According to r2SCAN, the (001) surface of monoclinic PtCu5 in P2/m (12.5 Å thick) has a work function φ of 4.89 eV.
According to mBEEF, the (10-11) surface of rhombohedral Cr8Ru5 in R-3m (3.9 Å thick) has a work function φ of 4.45 eV.
At the HISS level, a (10-10)-cut slab of Ba2LaAg6 (t_film ≈ 7 Å, surface ∥ parent {11-20}_hex, Cd replacing the outermost Ag) shows a work function φ of 3.18 eV.
At the r2SCAN level, the (110) surface of monoclinic TiNb2C2 in C2/c (4.4 Å thick) shows a work function φ of 3.12 eV.
According to PBEsol, the (001) surface of monoclinic Ni4Au2Sn7 in C2/m (8.2 Å thick) has a work function φ of 4.72 eV.
According to MS2, the (110) surface of monoclinic NbAs2 in C2/m (9.3 Å thick) has a work function φ of 5.01 eV.
At the SG4 level, the (010) surface of orthorhombic V5Ru6Zn in Cmmm (12.6 Å thick) shows a work function φ of 4.78 eV.
According to LDA, a (100)-cut slab of TiFePt2 (film thickness ca. 8 Å, Miller indices {110} in the underlying tetragonal lattice, Ru substitution at the outermost Fe positions) has a work function φ of 4.70 eV.